Calculated properties

Lu2SrH8 (space group P4/mmm)
functional: PET-OMAD-S (machine-learned potential)
K_0: 46 GPa